crystal & case & functional & remark & result \\
\hline
a-InGaO (In:Ga = 1:5) & In atom (bonded to 5 O and 1 H; to 6 O without the defect; 2.01 Å from the defect) at an O vacancy holding one H (charge +1; as H on metal; the missing O was bonded to 1 In and 2 Ga; nearest metals Ga at 2.0 Å, In at 2.1 Å, Ga at 3.0 Å, Ga at 3.1 Å and Ga at 3.6 Å) & LAK on r2SCAN geometries & such values missed their lab check, which had only other elements; a learned potential made the glass & C_Q(¹¹⁵In) 207 MHz \\
a-InGaO (In:Ga = 3:1) & In atom (bonded to 6 O; to 5 O without the defect; 3.27 Å from the defect) at interstitial H (charge -1; as H on metal; nearest metals Ga at 1.6 Å, In at 2.4 Å, In at 3.1 Å, In at 3.3 Å and Ga at 3.6 Å) & HSE06 on r2SCAN geometries & such values missed their lab check, which had only other elements; a learned potential made the glass; usually not the lowest form at this charge; includes a lasting rearrangement of the glass & C_Q(¹¹⁵In) 293 MHz \\
amorphous multicomponent oxide with In, Ga and Zn cations in a mole ratio of 2:3:1 & In atom (bonded to 4 O at 2.02 to 2.08 Å), pristine structure from quench run 7 & DFT (r2SCAN) & such values missed their lab check, which had only other elements; a learned potential made the glass; the sign means little, as η is near 1 & C_Q(¹¹⁵In) -115 MHz; asymmetry parameter of the nuclear quadrupole interaction 0.93 \\
a-InGaO (In:Ga = 2:1) & In atom (bonded to 5 O; 2.29 Å from the defect) at an O vacancy (charge +2; the missing O was bonded to 3 In; nearest metals In at 2.3 Å, In at 2.6 Å, Ga at 2.9 Å, In at 3.3 Å and Ga at 3.4 Å) & HSE06 on r2SCAN geometries & such values missed their lab check, which had only other elements; a learned potential made the glass & C_Q(¹¹⁵In) 257 MHz \\
amorphous In-Zn oxide (In:Zn = 2:1) & In atom (bonded to 6 O; 3.34 Å from the defect) at an O vacancy holding one H (charge -1; as H on metal; the missing O was bonded to 2 In and 2 Zn; nearest metals Zn at 1.8 Å, In at 1.8 Å, Zn at 2.3 Å, In at 2.3 Å and Zn at 3.3 Å) & DFT (r2SCAN) & such values missed their lab check, which had only other elements; a learned potential made the glass; the structure isn't a minimum in HSE06; it may ionize in a larger cell; metals trap two of the electrons, and in HSE06 such forms are almost never as stable as charge +1 & C_Q(¹¹⁵In) -302 MHz; asymmetry parameter of the nuclear quadrupole interaction 0.70 \\
amorphous multicomponent oxide with In, Ga and Zn cations in a mole ratio of 5:1:3 & In atom (with a share of the trapped electrons; neighbours O at 2.09, 2.17, 2.28 and 2.35 Å; nearest metal In at 2.76 Å; 1.84 Å from the defect) at an O vacancy with one H 2.4 Å away (charge -1; as H on metal; the missing O was bonded to 2 In, 1 Ga and 1 Zn; the metals nearest to the vacant site are In at 1.5 Å, In at 1.8 Å, Zn at 2.6 Å, Ga at 2.9 Å and Zn at 3.7 Å) & DFT (r2SCAN) & such values missed their lab check, which had only other elements; a learned potential made the glass; it may ionize in a larger cell; metals trap two of the electrons, and in HSE06 such forms are almost never as stable as charge +1 & C_Q(¹¹⁵In) -190 MHz; asymmetry parameter of the nuclear quadrupole interaction 0.51 \\
a-InZnO (In:Zn = 1:2) & In atom (with a share of the trapped electrons; neighbours O at 2.14, 2.15 and 2.20 Å; nearest metal Zn at 2.58 Å; 1.81 Å from the defect) at an O vacancy (charge 0; the missing O was bonded to 2 In and 2 Zn; nearest metals In at 1.8 Å, Zn at 1.8 Å, Zn at 2.5 Å, In at 2.7 Å and Zn at 3.1 Å) & DFT (r2SCAN) & such values missed their lab check, which had only other elements; a learned potential made the glass & C_Q(¹¹⁵In) 410 MHz; asymmetry parameter of the nuclear quadrupole interaction 0.45 \\
a-InZnO (In:Zn = 1:5) & In atom (bonded to 5 O; 3.99 Å from the defect) at interstitial H (charge -1; as H on metal; nearest metals Zn at 1.7 Å, Zn at 1.7 Å, Zn at 2.6 Å, In at 2.6 Å and In at 3.3 Å) & LAK on r2SCAN geometries & such values missed their lab check, which had only other elements; a learned potential made the glass; usually not the lowest form at this charge & C_Q(¹¹⁵In) 180 MHz \\
a-InZnO (In:Zn = 5:1) & In atom (bonded to 5 O; 3.82 Å from the defect) at interstitial H (charge +1; as a hydroxyl; nearest metals Zn at 2.5 Å, In at 2.6 Å, In at 2.7 Å, In at 2.9 Å and In at 3.1 Å) & LAK on r2SCAN geometries & such values missed their lab check, which had only other elements; a learned potential made the glass & C_Q(¹¹⁵In) 158 MHz \\
amorphous multicomponent oxide with In, Ga and Zn cations in a mole ratio of 3:1:1 & In atom (bonded to 6 O at 2.15 to 2.41 Å), pristine structure from quench run 7 & DFT (r2SCAN) & such values missed their lab check, which had only other elements; a learned potential made the glass & C_Q(¹¹⁵In) 189 MHz; asymmetry parameter of the nuclear quadrupole interaction 0.73 \\
amorphous In2O3 & In atom (bonded to 4 O at 2.04 to 2.10 Å), pristine structure from quench run 5 & HSE06 on r2SCAN geometries & such values missed their lab check, which had only other elements; a learned potential made the glass & C_Q(¹¹⁵In) 266 MHz \\
a-InGaO (In:Ga = 1:1) & In atom (neighbours O at 2.07, 2.10, 2.12, 2.30 and 2.32 Å; nearest metal In at 3.18 Å; 1.93 Å from the defect) at an O vacancy (charge +2; the missing O was bonded to 2 In and 1 Ga; nearest metals In at 1.9 Å, In at 2.3 Å, Ga at 2.6 Å, Ga at 3.1 Å and In at 3.2 Å) & DFT (r2SCAN) & such values missed their lab check, which had only other elements; a learned potential made the glass & C_Q(¹¹⁵In) -290 MHz; asymmetry parameter of the nuclear quadrupole interaction 0.74 \\